Simulation summary

At the r²SCAN level, In5Mn2Nb4 in P2/m shows an electron occupation of the 4d subshell per niobium atom of 4.4, a Nb 4d-band center vs. EF (occupied states) of -2.32 eV, an electron occupation of the 3d subshell per manganese atom of 5.8, a Mn 3d-band center vs. EF (occupied states) of -2.19 eV, an electron occupation of the 5s subshell per indium atom of 1.0 and an In 5s-band center vs. EF (occupied states) of -6.33 eV.
At the r²SCAN level, IrVGe in P-6m2 shows an electron occupation of the 4p subshell per germanium atom of 2.9 and a Ge 4p-band center vs. EF (occupied states) of -4.51 eV.
At the r²SCAN level, Na3ZnF6 in P21/c shows an electron occupation of the 3d subshell per zinc atom of 9.6, an occupied Zn 3d band centre relative to the VBM of -4.76 eV, an electron occupation of the 2p subshell per fluorine atom of 5.7 and an occupied F 2p band centre relative to the VBM of -1.81 eV.
According to r2SCAN+rVV10, IrTe7Cl7 in P-1 has an electron occupation of the 3p subshell per chlorine atom of 5.4 and an occupied Cl 3p band centre relative to the VBM of -2.67 eV.
At the r²SCAN level, CuPd3As in P2_1/m shows an electron occupation of the 4d subshell per palladium atom of 9.3, a Pd 4d-band center vs. EF (occupied states) of -3.00 eV, an electron occupation of the 3d subshell per copper atom of 9.7, a Cu 3d-band center vs. EF (occupied states) of -2.62 eV, an electron occupation of the 4s subshell per arsenic atom of 1.6 and an As 4s-band center vs. EF (occupied states) of -11.93 eV.
According to r²SCAN, NiVGe in P2_1/m has an electron occupation of the 3d subshell per vanadium atom of 3.9, a V 3d-band center vs. EF (occupied states) of -1.83 eV, an electron occupation of the 3d subshell per nickel atom of 8.9, a Ni 3d-band center vs. EF (occupied states) of -2.44 eV, an electron occupation of the 4s subshell per germanium atom of 1.4 and a Ge 4s-band center vs. EF (occupied states) of -9.82 eV.
According to r2SCAN+rVV10, C2H7IN6 in Pna2_1 has an electron occupation of the 5p subshell per iodine atom of 5.7 and an occupied I 5p band centre relative to the VBM of -0.45 eV.
According to r2SCAN+rVV10, C12H28O4P2Se4 in P-1 has an electron occupation of the 2p subshell per carbon atom of 3.0, an occupied C 2p band centre relative to the VBM of -4.83 eV, an electron occupation of the 1s subshell per hydrogen atom of 0.7, an occupied H 1s band centre relative to the VBM of -4.81 eV, an electron occupation of the 3p subshell per phosphorus atom of 1.7 and an occupied P 3p band centre relative to the VBM of -6.08 eV.